B3AlPSb3 (space group R3m) was studied in r2SCAN+D3(BJ)-ATM, where its electronic density of states near the Fermi level (within about 0.2 eV) equals 0.169 states/eV per atom.
HfZrZnIn (space group I4/mmm) (at 10 GPa) was studied in HSE06 hybrid DFT, where its electronic density of states near the Fermi level (within about 0.2 eV) equals 0.580 states/eV per atom.
Within DFT (PBEsol), CuSiP2 (space group P-4m2) is found to have an electronic density of states near the Fermi level (within about 0.2 eV) of 0.330 states/eV per atom, a Fermi velocity averaged over the Fermi surface of 5.038 10⁵ m/s, a G_Hill of 41.08 GPa, a Hill-averaged Young's modulus of 109.0 GPa, an elastic stiffness c11 of 142.7 GPa and an elastic stiffness c12 of 74.65 GPa.
TiNbSb (space group I4/mmm) was studied in MS2, where its electronic density of states near the Fermi level (within about 0.2 eV) equals 0.687 states/eV per atom.
NbSiBi (space group P4/nmm) was studied in r2SCAN+SOC, where its electronic density of states near the Fermi level (within about 0.2 eV) equals 0.266 states/eV per atom.
Zr2Zn3Ge (space group Pmm2) was studied in WC, where its electronic density of states near the Fermi level (within about 0.2 eV) equals 0.423 states/eV per atom.
Ni2CuIn3 (space group P-3m1) was studied in mBEEF, where its electronic density of states near the Fermi level (within about 0.2 eV) equals 0.303 states/eV per atom.
Within r2SCAN meta-GGA, Cu2SnSb (space group R-3m) (remark: doubtful: it relaxed to a cell whose proportions differ from the given one's by over 8%) is found to have an electronic density of states near the Fermi level (within about 0.2 eV) of 0.436 states/eV per atom, a Fermi velocity averaged over the Fermi surface of 9.950 10⁵ m/s, a Drude plasma energy ħω_p averaged over directions of 8.701 eV, a Drude ħω_p (ab-plane component) of 8.827 eV, a Drude ħω_p (c-axis component) of 8.443 eV and an orientationally averaged ρλ figure of merit of 7.691 10⁻¹⁶ Ω m².
MgWPt2 (space group P4/mmm) was studied in r2SCAN+D3(BJ)-ATM, where its electronic density of states near the Fermi level (within about 0.2 eV) equals 0.480 states/eV per atom.
CaPtSiGe2 (space group I4mm) ((110)-plane biaxial strain: +1.2%) was studied in HISS, where its electronic density of states near the Fermi level (within about 0.2 eV) equals 0.238 states/eV per atom, its strain energy per atom equals 2.822 meV per atom and its mean in-plane normal stress in the tension-positive convention equals 2.012 GPa.
Nb3Te2 (space group I4/mmm) ((001)-plane biaxial strain: -2%) was studied in MN15-L, where its electronic density of states near the Fermi level (within about 0.2 eV) equals 0.426 states/eV per atom.
HfCuZn2 (space group F-43m) was studied in rSCAN, where its electronic density of states near the Fermi level (within about 0.2 eV) equals 0.306 states/eV per atom and its Fermi velocity averaged over the Fermi surface equals 7.647 10⁵ m/s.
ScPtPdIn (space group F-43m) (-1.2% biaxial strain in the (111) plane) was studied in r2SCAN meta-GGA, where its electronic density of states near the Fermi level (within about 0.2 eV) equals 0.445 states/eV per atom, its Fermi velocity averaged over the Fermi surface equals 7.069 10⁵ m/s, its strain energy per atom equals 4.154 meV per atom and its mean in-plane normal stress in the tension-positive convention equals -3.213 GPa.
Within HSEsol, Sc4AuIn3 (space group P4/mmm) is found to have an electronic density of states near the Fermi level (within about 0.2 eV) of 0.512 states/eV per atom.
Mo2CrMn3 (space group R-3m) ((0001)-plane biaxial strain: +1%) was studied in DFT (PBEsol), where its electronic density of states near the Fermi level (within about 0.2 eV) equals 1.455 states/eV per atom, its strain energy per atom equals 3.347 meV per atom and its mean in-plane normal stress in the tension-positive convention equals 4.574 GPa.
NiCoAl (space group Cmcm) was studied in DFT (PBEsol), where its electronic density of states near the Fermi level (within about 0.2 eV) equals 0.822 states/eV per atom, its DOS spin polarization near E_F equals -59.51 %, its G_Hill equals 61.91 GPa, its Hill-averaged Young's modulus equals 167.5 GPa, its largest on-site spin moment equals 1.471 μB and its Voigt-Reuss-Hill Poisson ratio ν_VRH equals 0.353.